When the (110) surface plane of wolfram (8.9 Å film) is calculated with r²SCAN, the work function is 4.93 eV. In the lab, it shows a work function of 5.25 eV (bcc, single crystal, (110) face, field emission retarding potential). When a neutral sulfur vacancy (VS) (site 2 of 3) in ordered Hf₀.₇₅Ti₀.₂₅S₂ [P2/m] (24-atom cell) is calculated with r²SCAN+D3(BJ), the mean outward shift of the defect site's first shell of neighbours is 0.357 Å and the largest shift of a host atom is 0.376 Å. When the (100) surface plane of Ge₂NiZr [Pmn2₁] (7.9 Å film) is calculated with PBE, the density of states within about 0.2 eV of the Fermi level is 0.536 states/eV per atom. We ran PBE on AlTaO4 [Pbcn] and found that its theoretical smallest direct gap is 3.453 eV. When a neutral Ti vacancy in C49 TiSi2 [Cmcm] (30-atom cell, Si-rich) is calculated with LDA (remark: doubtful: it includes the strain energy of another functional's geometry), the defect formation energy is 1.26 eV. We ran PBE on the (101̄0) surface plane of NiAs-type vanadium monophosphide (10.7 Å film) (remark: doubtful: it includes the strain energy of another functional's geometry) and found that its surface energy is 1.61 J/m2. We ran PET-MAD-S 1.6 (machine-learned potential) on CaCdSe₈Y₄ [F4̄3m] and found that its volume is 29.8 Å³/atom. We ran PBEsol on O₆SbSr₂V [Fm3̄m] (remark: doubtful) and found that its density of states within about 0.4 eV of the Fermi level is 0.368 states/eV per atom and its spin polarisation near the Fermi level is 98.11 %.